Relaxed structures from a DFT study of interstitial Ag at the 90° Shockley partial in Si (Fd-3m)

They can include metastable forms and reference structures, such as a clean host or a free molecule. Learned potentials proposed many of the starting structures, and made any amorphous part.

The defect in the dipole's cell (AgSi576, charge -1), relaxed in r2SCAN:
577
Lattice="18.8433 -18.9121 -0.0004 21.0148 18.9121 -0.0003 0 0 15.3992" pbc="T T T"
Si 16.467 -12.989 0.038
Si 23.088 -12.989 0.042
Si 18.68 -12.2 0.033
Si 25.259 -12.153 0.036
Si 11.933 -9.849 0.029
Si 7.475 -6.657 0.05
Si 9.706 -5.79 0.045
Si 30.775 3.411 0.049
Si 30.724 5.819 0.039
Si 32.959 6.667 0.041
Si 26.253 9.058 0.001
Si 21.786 9.851 -0.002
Si 28.493 9.856 0.031
Si 15.171 12.173 0.032
Si 21.755 12.211 0.036
Si 17.348 12.998 0.035
Si 23.97 12.998 0.046
Si 21.016 -16.151 0.093
Si 16.584 -15.348 0.072
Si 9.696 -3.373 0.066
Si 31.818 -2.897 0.105
Si 5.071 -2.748 0.104
Si 35.399 2.752 0.071
Si 8.648 2.899 0.127
Si 4.347 3.57 0.097
Si 17.256 15.347 0.081
Si 23.875 15.358 0.086
Si 19.431 16.161 0.088
Si 37.981 -0.391 0.157
Si 2.491 0.404 0.181
Si 35.736 0.398 0.207
Si 4.745 -0.392 0.254
Si 31.354 -0.622 0.466
Si 9.091 0.621 0.53
Si 29.005 -0.649 1.442
Si 11.358 0.63 1.425
Si 15.736 -0.396 1.693
Si 24.639 0.401 1.72
Si 26.432 -3.571 1.822
Si 13.147 -3.475 1.823
Si 19.894 -3.542 1.832
Si 28.665 -2.931 1.816
Si 15.445 -2.742 1.82
Si 22.127 -2.737 1.826
Si 22.384 -0.387 1.771
Si 17.994 0.395 1.76
Si 18.278 2.744 1.82
Si 24.94 2.748 1.834
Si 11.775 2.912 1.784
Si 20.514 3.55 1.835
Si 27.226 3.492 1.844
Si 13.989 3.598 1.804
Si 14.053 5.937 1.844
Si 15.301 -9.833 1.925
Si 21.95 -9.842 1.918
Si 28.523 -9.791 1.868
Si 17.531 -9.052 1.915
Si 24.145 -9.032 1.909
Si 30.741 -6.779 1.865
Si 17.559 -6.69 1.875
Si 24.165 -6.688 1.872
Si 13.084 -5.856 1.877
Si 19.79 -5.901 1.869
Si 26.371 -5.913 1.852
Si 20.627 5.909 1.871
Si 27.329 5.868 1.887
Si 16.258 6.705 1.867
Si 22.86 6.7 1.882
Si 9.688 6.804 1.861
Si 16.282 9.049 1.907
Si 22.896 9.063 1.919
Si 11.907 9.816 1.868
Si 25.129 9.847 1.931
Si 18.478 9.854 1.917
Si 17.708 -16.144 2.013
Si 19.902 -15.349 2.011
Si 13.112 -12.997 1.971
Si 19.792 -12.993 1.966
Si 15.336 -12.2 1.959
Si 21.988 -12.196 1.96
Si 10.814 -9.029 1.956
Si 10.827 -6.624 1.958
Si 32.922 -5.976 1.966
Si 6.319 -5.888 1.98
Si 32.873 -3.646 2.033
Si 6.247 -3.515 2.017
Si 35.013 -2.773 2.018
Si 8.467 -2.65 2.027
Ag 29.832 1.62 2.036
Si 32.087 2.712 2.04
Si 5.443 2.77 2.033
Si 34.291 3.554 1.998
Si 7.57 3.664 2.039
Si 7.51 5.996 1.968
Si 29.593 6.628 1.957
Si 29.608 9.033 1.957
Si 18.443 12.208 1.958
Si 25.107 12.218 1.966
Si 20.641 13.003 1.967
Si 20.54 15.358 2.009
Si 22.737 16.152 2.018
Si 1.422 -0.398 2.1
Si 34.686 -0.427 2.144
Si 39.031 0.408 2.09
Si 5.811 0.422 2.204
Si 32.421 0.312 2.324
Si 8.089 -0.311 2.388
Si 12.37 -0.305 3.42
Si 27.89 0.277 3.483
Si 14.662 0.405 3.594
Si 25.395 -2.755 3.742
Si 12.023 -2.648 3.74
Si 19.066 -0.399 3.693
Si 25.63 -0.415 3.661
Si 21.313 0.409 3.701
Si 14.994 2.749 3.721
Si 17.215 3.539 3.748
Si 10.774 3.761 3.735
Si 18.638 -9.845 3.846
Si 25.228 -9.82 3.839
Si 20.851 -9.052 3.838
Si 14.171 -9.048 3.847
Si 27.424 -9.042 3.795
Si 14.198 -6.668 3.807
Si 20.877 -6.697 3.8
Si 27.425 -6.722 3.78
Si 29.647 -6.052 3.783
Si 16.451 -5.902 3.795
Si 23.087 -5.895 3.793
Si 29.666 -3.748 3.767
Si 16.548 -3.54 3.752
Si 23.182 -3.544 3.756
Si 18.807 -2.751 3.753
Si 28.297 2.669 3.808
Si 21.593 2.758 3.761
Si 23.852 3.549 3.767
Si 17.322 5.896 3.788
Si 23.963 5.91 3.803
Si 10.781 6.066 3.774
Si 12.999 6.744 3.774
Si 19.537 6.699 3.8
Si 26.217 6.677 3.817
Si 13.003 9.064 3.794
Si 19.57 9.057 3.838
Si 15.201 9.836 3.837
Si 21.785 9.851 3.849
Si 21.015 -16.151 3.945
Si 16.576 -15.35 3.936
Si 16.463 -12.991 3.893
Si 23.087 -12.99 3.892
Si 18.676 -12.204 3.886
Si 25.258 -12.154 3.886
Si 11.933 -9.85 3.878
Si 7.475 -6.658 3.899
Si 9.705 -5.791 3.895
Si 9.696 -3.374 3.916
Si 30.743 3.405 3.945
Si 4.346 3.569 3.948
Si 30.72 5.81 3.895
Si 32.957 6.664 3.893
Si 26.252 9.057 3.853
Si 28.493 9.855 3.882
Si 15.171 12.169 3.884
Si 21.755 12.211 3.886
Si 17.346 12.999 3.891
Si 23.97 12.998 3.896
Si 17.253 15.349 3.942
Si 23.874 15.358 3.937
Si 19.428 16.16 3.942
Si 31.781 -2.856 3.958
Si 5.071 -2.749 3.954
Si 37.961 -0.394 4.021
Si 2.491 0.403 4.033
Si 35.389 2.749 3.955
Si 8.649 2.899 3.977
Si 4.746 -0.392 4.104
Si 35.705 0.392 4.07
Si 31.308 -0.565 4.289
Si 9.092 0.621 4.379
Si 29.037 -0.594 5.294
Si 11.358 0.63 5.274
Si 15.734 -0.397 5.545
Si 28.64 -2.879 5.647
Si 22.363 -0.382 5.635
Si 17.993 0.394 5.612
Si 24.602 0.408 5.601
Si 11.776 2.912 5.633
Si 28.522 -9.792 5.717
Si 30.74 -6.785 5.717
Si 17.556 -6.694 5.726
Si 24.162 -6.693 5.721
Si 13.083 -5.857 5.727
Si 19.787 -5.902 5.72
Si 26.367 -5.921 5.702
Si 26.43 -3.584 5.667
Si 13.146 -3.476 5.673
Si 19.891 -3.543 5.684
Si 15.444 -2.743 5.671
Si 22.124 -2.736 5.679
Si 18.277 2.743 5.671
Si 24.931 2.748 5.698
Si 20.51 3.55 5.688
Si 27.226 3.498 5.744
Si 13.989 3.598 5.654
Si 14.053 5.936 5.694
Si 20.626 5.909 5.722
Si 27.327 5.873 5.743
Si 16.258 6.704 5.718
Si 22.859 6.701 5.733
Si 9.688 6.803 5.711
Si 11.907 9.811 5.719
Si 13.094 -13.023 5.824
Si 19.792 -12.994 5.817
Si 15.321 -12.212 5.811
Si 21.987 -12.198 5.811
Si 15.295 -9.842 5.776
Si 21.948 -9.844 5.768
Si 17.525 -9.057 5.766
Si 10.814 -9.03 5.805
Si 24.143 -9.036 5.759
Si 10.826 -6.625 5.807
Si 32.916 -5.968 5.808
Si 6.319 -5.888 5.83
Si 7.51 5.996 5.817
Si 29.591 6.627 5.813
Si 16.282 9.047 5.757
Si 29.607 9.031 5.808
Si 22.896 9.063 5.77
Si 25.128 9.848 5.782
Si 18.478 9.853 5.768
Si 18.443 12.206 5.809
Si 25.107 12.218 5.815
Si 20.641 13.003 5.817
Si 17.709 -16.143 5.868
Si 19.903 -15.349 5.864
Si 32.856 -3.634 5.87
Si 6.248 -3.515 5.867
Si 34.991 -2.755 5.869
Si 8.468 -2.65 5.877
Si 39.03 0.408 5.941
Si 31.965 2.65 5.88
Si 5.444 2.77 5.883
Si 34.186 3.516 5.853
Si 7.571 3.664 5.889
Si 20.54 15.359 5.86
Si 22.737 16.152 5.869
Si 1.421 -0.399 5.951
Si 34.617 -0.407 6.013
Si 5.813 0.422 6.053
Si 8.09 -0.311 6.237
Si 32.323 0.303 6.182
Si 12.369 -0.305 7.269
Si 28.012 0.305 7.284
Si 14.66 0.405 7.444
Si 25.724 -0.387 7.474
Si 27.424 -9.044 7.645
Si 20.883 -6.69 7.649
Si 27.425 -6.724 7.629
Si 29.643 -6.042 7.627
Si 16.448 -5.906 7.646
Si 23.097 -5.884 7.641
Si 29.648 -3.736 7.591
Si 16.545 -3.543 7.603
Si 23.198 -3.528 7.605
Si 18.804 -2.754 7.606
Si 25.419 -2.735 7.584
Si 12.023 -2.648 7.59
Si 19.056 -0.402 7.551
Si 21.302 0.409 7.563
Si 28.387 2.641 7.618
Si 14.992 2.749 7.572
Si 21.589 2.76 7.614
Si 17.213 3.538 7.599
Si 23.845 3.55 7.626
Si 10.775 3.761 7.584
Si 17.322 5.894 7.638
Si 10.781 6.066 7.624
Si 13 6.743 7.624
Si 13.003 9.063 7.645
Si 16.459 -12.992 7.741
Si 23.088 -12.99 7.742
Si 18.674 -12.203 7.735
Si 25.259 -12.155 7.736
Si 11.928 -9.856 7.729
Si 18.639 -9.843 7.695
Si 25.228 -9.821 7.689
Si 14.167 -9.053 7.697
Si 20.853 -9.048 7.688
Si 7.475 -6.657 7.75
Si 14.195 -6.672 7.657
Si 9.706 -5.791 7.744
Si 30.716 5.787 7.744
Si 23.962 5.912 7.657
Si 19.536 6.699 7.651
Si 26.218 6.681 7.672
Si 32.947 6.656 7.744
Si 19.571 9.057 7.688
Si 26.252 9.06 7.704
Si 15.199 9.841 7.683
Si 21.785 9.851 7.698
Si 28.493 9.856 7.733
Si 15.167 12.177 7.728
Si 21.756 12.211 7.736
Si 17.343 13.005 7.737
Si 23.971 12.999 7.745
Si 21.018 -16.151 7.795
Si 16.56 -15.351 7.781
Si 9.696 -3.374 7.765
Si 31.778 -2.876 7.812
Si 5.072 -2.748 7.804
Si 35.363 2.755 7.792
Si 8.65 2.9 7.826
Si 30.723 3.371 7.765
Si 4.348 3.569 7.797
Si 17.245 15.358 7.786
Si 23.876 15.358 7.786
Si 19.423 16.163 7.79
Si 37.952 -0.391 7.866
Si 2.494 0.404 7.881
Si 35.692 0.399 7.919
Si 4.748 -0.392 7.953
Si 31.316 -0.596 8.188
Si 9.093 0.621 8.228
Si 29.054 -0.601 9.141
Si 11.358 0.63 9.124
Si 15.729 -0.396 9.396
Si 24.657 0.404 9.423
Si 26.435 -3.576 9.515
Si 13.145 -3.476 9.524
Si 19.896 -3.543 9.533
Si 28.65 -2.887 9.494
Si 15.443 -2.743 9.521
Si 22.131 -2.735 9.527
Si 22.395 -0.385 9.473
Si 17.985 0.395 9.465
Si 18.272 2.744 9.523
Si 24.963 2.749 9.535
Si 11.775 2.912 9.484
Si 27.266 3.479 9.543
Si 13.988 3.598 9.504
Si 20.507 3.551 9.539
Si 14.052 5.936 9.545
Si 15.294 -9.843 9.626
Si 21.95 -9.842 9.617
Si 28.523 -9.792 9.567
Si 17.526 -9.057 9.615
Si 24.145 -9.033 9.609
Si 30.738 -6.779 9.562
Si 17.558 -6.694 9.576
Si 24.166 -6.689 9.571
Si 13.083 -5.857 9.577
Si 19.79 -5.902 9.57
Si 26.371 -5.916 9.55
Si 20.625 5.909 9.573
Si 27.335 5.859 9.586
Si 16.258 6.705 9.565
Si 22.857 6.703 9.584
Si 9.689 6.803 9.561
Si 16.281 9.048 9.602
Si 22.896 9.065 9.62
Si 11.905 9.817 9.567
Si 18.477 9.855 9.615
Si 25.127 9.85 9.632
Si 17.704 -16.143 9.711
Si 19.9 -15.349 9.709
Si 13.093 -13.023 9.674
Si 19.792 -12.993 9.665
Si 15.32 -12.213 9.66
Si 21.988 -12.196 9.66
Si 10.813 -9.031 9.655
Si 10.826 -6.625 9.658
Si 32.918 -5.974 9.66
Si 6.319 -5.886 9.679
Si 32.859 -3.643 9.725
Si 6.248 -3.514 9.716
Si 34.992 -2.756 9.721
Si 8.468 -2.65 9.726
Si 31.959 2.652 9.722
Si 5.447 2.77 9.732
Si 34.182 3.518 9.706
Si 7.573 3.664 9.738
Si 7.511 5.996 9.667
Si 29.596 6.623 9.659
Si 29.609 9.028 9.657
Si 18.443 12.21 9.655
Si 25.107 12.22 9.665
Si 20.641 13.004 9.665
Si 20.54 15.359 9.707
Si 22.737 16.153 9.717
Si 1.421 -0.398 9.795
Si 39.03 0.41 9.784
Si 34.631 -0.407 9.87
Si 5.815 0.423 9.902
Si 8.092 -0.311 10.087
Si 32.346 0.313 10.051
Si 12.367 -0.305 11.12
Si 28.041 0.307 11.144
Si 25.742 -0.391 11.323
Si 14.657 0.406 11.295
Si 29.653 -3.735 11.445
Si 25.426 -2.735 11.435
Si 12.022 -2.648 11.44
Si 19.067 -0.399 11.392
Si 21.318 0.409 11.399
Si 14.99 2.749 11.422
Si 17.21 3.541 11.449
Si 10.774 3.761 11.435
Si 18.641 -9.842 11.545
Si 25.229 -9.819 11.538
Si 14.169 -9.051 11.546
Si 20.855 -9.047 11.537
Si 27.425 -9.042 11.494
Si 14.197 -6.67 11.507
Si 20.885 -6.689 11.499
Si 27.427 -6.721 11.479
Si 29.646 -6.04 11.477
Si 16.45 -5.904 11.495
Si 23.099 -5.883 11.492
Si 16.548 -3.541 11.452
Si 23.203 -3.527 11.455
Si 18.808 -2.751 11.453
Si 28.399 2.65 11.452
Si 21.598 2.759 11.457
Si 23.861 3.548 11.462
Si 17.32 5.898 11.488
Si 23.966 5.911 11.502
Si 10.78 6.066 11.474
Si 12.998 6.744 11.473
Si 19.535 6.701 11.5
Si 26.222 6.676 11.513
Si 13.002 9.065 11.493
Si 19.57 9.058 11.536
Si 15.202 9.834 11.532
Si 21.785 9.852 11.548
Si 21.02 -16.15 11.64
Si 16.565 -15.35 11.628
Si 16.462 -12.991 11.59
Si 23.089 -12.989 11.591
Si 18.676 -12.202 11.584
Si 25.26 -12.153 11.585
Si 11.93 -9.854 11.579
Si 7.474 -6.656 11.598
Si 9.705 -5.79 11.594
Si 9.695 -3.374 11.616
Si 35.37 2.755 11.638
Si 30.732 3.372 11.616
Si 4.349 3.57 11.644
Si 30.72 5.788 11.595
Si 32.951 6.658 11.594
Si 26.253 9.057 11.551
Si 28.493 9.858 11.579
Si 15.173 12.166 11.575
Si 21.755 12.212 11.585
Si 17.346 13.003 11.586
Si 23.97 12.999 11.595
Si 17.251 15.355 11.634
Si 23.876 15.359 11.635
Si 19.428 16.162 11.638
Si 31.785 -2.879 11.665
Si 5.072 -2.748 11.653
Si 37.965 -0.391 11.713
Si 2.496 0.405 11.726
Si 8.649 2.9 11.677
Si 4.749 -0.392 11.8
Si 35.712 0.402 11.768
Si 31.341 -0.597 12.045
Si 9.091 0.621 12.079
Si 29.074 -0.601 13.005
Si 11.356 0.63 12.975
Si 15.734 -0.397 13.243
Si 22.395 -0.382 13.317
Si 17.993 0.395 13.31
Si 24.652 0.406 13.264
Si 11.774 2.912 13.335
Si 28.522 -9.791 13.417
Si 30.74 -6.78 13.413
Si 17.559 -6.692 13.425
Si 24.168 -6.687 13.421
Si 13.083 -5.856 13.427
Si 19.791 -5.899 13.419
Si 26.373 -5.915 13.401
Si 26.442 -3.575 13.368
Si 13.146 -3.475 13.373
Si 19.898 -3.54 13.382
Si 28.658 -2.883 13.351
Si 15.444 -2.743 13.37
Si 22.134 -2.733 13.375
Si 18.277 2.744 13.369
Si 24.959 2.749 13.383
Si 27.262 3.488 13.371
Si 13.987 3.599 13.355
Si 20.511 3.55 13.384
Si 14.052 5.938 13.394
Si 20.626 5.909 13.42
Si 27.337 5.867 13.434
Si 16.257 6.706 13.417
Si 22.86 6.701 13.431
Si 9.688 6.804 13.411
Si 11.906 9.816 13.417
Si 13.098 -13.023 13.522
Si 19.795 -12.992 13.514
Si 15.324 -12.211 13.509
Si 21.99 -12.195 13.509
Si 15.297 -9.84 13.475
Si 21.951 -9.841 13.467
Si 17.528 -9.055 13.465
Si 10.814 -9.028 13.504
Si 24.146 -9.031 13.458
Si 10.827 -6.623 13.507
Si 32.924 -5.986 13.504
Si 6.319 -5.887 13.529
Si 7.51 5.996 13.517
Si 29.595 6.634 13.502
Si 16.281 9.05 13.456
Si 29.607 9.035 13.504
Si 22.896 9.064 13.468
Si 25.128 9.848 13.479
Si 18.478 9.854 13.465
Si 18.444 12.206 13.504
Si 25.107 12.218 13.515
Si 20.642 13.003 13.515
Si 17.716 -16.142 13.554
Si 19.908 -15.347 13.556
Si 32.875 -3.66 13.564
Si 6.247 -3.515 13.566
Si 35.001 -2.758 13.568
Si 8.467 -2.65 13.576
Si 1.43 -0.398 13.643
Si 39.044 0.412 13.629
Si 31.98 2.642 13.564
Si 5.443 2.77 13.582
Si 34.194 3.518 13.551
Si 7.57 3.664 13.589
Si 20.543 15.358 13.556
Si 22.739 16.152 13.566
Si 34.652 -0.408 13.712
Si 5.811 0.422 13.752
Si 8.088 -0.311 13.937
Si 32.375 0.305 13.904
Si 12.37 -0.304 14.969
Si 28.004 0.297 14.978
Si 14.661 0.406 15.143
Si 19.067 -0.401 15.241
Si 25.72 -0.388 15.17
Si 21.318 0.407 15.247
Si 27.425 -9.04 15.345
Si 20.885 -6.688 15.349
Si 27.428 -6.719 15.33
Si 29.648 -6.04 15.329
Si 16.451 -5.903 15.345
Si 23.098 -5.883 15.341
Si 29.675 -3.734 15.295
Si 16.548 -3.54 15.301
Si 23.201 -3.527 15.305
Si 18.807 -2.752 15.302
Si 25.423 -2.734 15.283
Si 12.023 -2.647 15.289
Si 14.993 2.75 15.271
Si 28.372 2.656 15.3
Si 21.596 2.758 15.304
Si 17.215 3.54 15.297
Si 23.854 3.548 15.31
Si 10.773 3.761 15.285
Si 17.322 5.897 15.337
Si 10.78 6.067 15.324
Si 12.999 6.744 15.324
Si 19.536 6.7 15.349
Si 13.003 9.065 15.344
Si 18.643 -9.84 15.394
Si 25.229 -9.819 15.388
Si 14.172 -9.048 15.395
Si 20.856 -9.046 15.387
Si 14.198 -6.668 15.356
Si 23.966 5.91 15.352
Si 26.221 6.677 15.363
Si 19.57 9.058 15.387
Si 15.2 9.839 15.386
